DFT results

When UP₂S₇ (space group Fddd, No. 70) (temperature: 300 K) is calculated with r2SCAN+rVV10, the frequency at 50% cumulative lattice thermal conductivity for 100 nm grains is 31 cm-1 and the frequency at 90% cumulative lattice thermal conductivity for 100 nm grains is 79 cm-1.